Computed values

When W2O3IBr3 (Cm) is calculated with DFT-LDA (remark: doubtful: it includes the strain energy of another functional's geometry), the enthalpy of mixing ΔH_mix from the C2/m end members W2O3I4 and W2O3Br4 is -8.707 meV atom⁻¹.